Calculations on ε-CoSi (under biaxial strain of -4.5% in the (001) plane, other dimensions fixed) with PET-OMat-S+D3(BJ) (machine-learned potential) yield a strain energy of 84.79 meV per atom and a mean biaxial stress (tension positive) of -32.54 GPa.
Calculations on SnMg2SiAs4 (space group I-4, No. 82) ((110) in-plane biaxial strain of -2%) with HSE06 (remark: doubtful: it includes the strain energy of another functional's geometry) yield a strain energy of 6.534 meV per atom.
Calculations on cubic Fe3O4 (under uniaxial strain of -1.2% in the [111] direction) with CHGNet 0.3.0 (machine-learned potential) (remark: not the ground state) yield a strain energy of -1.899 meV per atom and a uniaxial stress (+ tensile, − compressive) of -2.217 GPa.
With MEAM (force field), we obtain for MnFe2Ni9 (space group P4/mmm) (-0.8% biaxial strain in the (001) plane) a strain energy of 1.206 meV per atom and a mean biaxial stress (tension positive) of -2.174 GPa.